NiAlGe [F-43m] (uniaxial [110] strain of +2.4%) was studied in rev-vdW-DF2, where its lowest optical phonon at the zone centre (negative if imaginary) equals 182.5 cm⁻¹.
CaIrPtO6 [P312] was studied in DFT-PBEsol, where its lowest optical phonon at the zone centre (negative if imaginary) equals 156.9 cm⁻¹.
K2GaAlO4 [P2/m] was studied in RPA@r2SCAN, where its formation energy equals -2.31 eV/atom.
Within HISS+SOC, CuHg2AlTeS3 [P1] is found to have a volume of 23.6 Å³/atom.